Calculated properties

1. low-density amorphous InGaZnO4 (5.24 g/cm³), In atom (bonded to 5 O at 2.02 to 2.37 Å), defect-free quenched configuration #5: r2SCAN meta-GGA (remark: such values missed their lab check, which had only other elements; a learned potential made the glass) ¹¹⁵In NQCC (C_Q) -274 MHz, quadrupole asymmetry parameter η 0.56